DFT results

Crystal  Space group  Theory  RPA-calculated energy liberated on incorporation of O2 [eV per molecule]
BaPd2S4  P21/m, #11  the RPA on a reaction (on r2SCAN's orbitals)  4.78